Compound	Space group	Method	Volume [Å³/atom]
rhombohedral intermetallic Hf2V3Co	R-3m	MACE-MPA-0 (machine-learned potential)	15.6